Within HSEsol, Na4Li8Sn3Te2S10 in No. 5 is found to have a ΔE_f of -1.03 eV atom⁻¹.
Within r²SCAN, Mn3B in No. 11 is found to have a ΔE_f of -0.05 eV atom⁻¹.
AsF in No. 144 was studied in r²SCAN+rVV10, where its ΔE_f equals -1.29 eV atom⁻¹.
Within r²SCAN, V2GaSn in No. 123 is found to have a ΔE_f of -0.09 eV atom⁻¹.
Within r²SCAN+U, AgV2O5 in No. 59 is found to have a ΔE_f of -2.01 eV atom⁻¹.
Within r²SCAN+rVV10, La2PtO5 in No. 12 is found to have a ΔE_f of -2.66 eV atom⁻¹.
CuZr2MoN4 in P1 was studied in r²SCAN, where its ΔE_f equals -1.13 eV atom⁻¹.
As measured, VO (face-centred cubic, Fm-3m) has a formation enthalpy of -431.8 kJ/mol, or -2.238 eV/atom (298 K). VO in No. 12 was studied in r²SCAN+U, where its ΔE_f equals -2.00 eV atom⁻¹.
Within r²SCAN+rVV10, MgB4O7 in P6122 is found to have a ΔE_f of -2.71 eV atom⁻¹.
Within r²SCAN+rVV10, BiSbOSeS in P4/nmm is found to have a ΔE_f of -0.64 eV atom⁻¹.
Li5Nb2O8 in No. 1 was studied in r²SCAN, where its ΔE_f equals -2.45 eV atom⁻¹.
La3GaP4 in Pmn21 was studied in r²SCAN+rVV10, where its ΔE_f equals -1.44 eV atom⁻¹.
Within r²SCAN, CuIn2Si2N5 in No. 4 is found to have a ΔE_f of -0.56 eV atom⁻¹.
Within r²SCAN, ZrRu2O5 in No. 31 is found to have a ΔE_f of -1.97 eV atom⁻¹.
K2Ba2GaGe2 in No. 12 was studied in r²SCAN, where its ΔE_f equals -0.39 eV atom⁻¹.
YCu3O3 in P4/nmm was studied in r²SCAN, where its ΔE_f equals -1.50 eV atom⁻¹.
Within r²SCAN+U, Fe3Ti2O8 in No. 36 is found to have a ΔE_f of -2.32 eV atom⁻¹.
GaTi3N4 in No. 187 was studied in r²SCAN, where its ΔE_f equals -1.54 eV atom⁻¹.
Within r²SCAN+U, V2SiO6 in No. 14 is found to have a ΔE_f of -2.53 eV atom⁻¹.
Within r²SCAN, YIn3O6 in No. 54 is found to have a ΔE_f of -2.33 eV atom⁻¹.
Within r²SCAN, Ti2TaC in P63/mmc is found to have a ΔE_f of -0.45 eV atom⁻¹.
Within r²SCAN, Co8Al in No. 139 is found to have a ΔE_f of -0.07 eV atom⁻¹.
Within r²SCAN, MgMn2N2 in P42/nmc is found to have a ΔE_f of -0.57 eV atom⁻¹.
Within r²SCAN, Mg3InN3 in No. 10 is found to have a ΔE_f of -0.64 eV atom⁻¹.
Within r²SCAN+U, Cu2NiWO5 in No. 2 is found to have a ΔE_f of -1.31 eV atom⁻¹.
Within r²SCAN, Cu2CrO5 in No. 15 is found to have a ΔE_f of -1.24 eV atom⁻¹.
Sc2SiTe5 in No. 2 was studied in r²SCAN+rVV10, where its ΔE_f equals -0.93 eV atom⁻¹.
Within r²SCAN, Mg2Zn2SiN4 in No. 61 (treated as non-magnetic) is found to have a ΔE_f of -0.74 eV atom⁻¹.
Within r²SCAN, Cs4Cd2GaVSe8 in No. 5 is found to have a ΔE_f of -1.10 eV atom⁻¹.
BeP2N4 in I-4 was studied in r²SCAN, where its ΔE_f equals -0.75 eV atom⁻¹.
TiW3Fe4 in No. 229 was studied in r²SCAN, where its ΔE_f equals 0.14 eV atom⁻¹.
Within r²SCAN, Mg19SbC2ON7S2 in No. 194 is found to have a ΔE_f of -0.87 eV atom⁻¹.